Simulation summary

ZnGa2SSe3 (P1) by DFT-PBEsol -> theoretical band gap 1.61 eV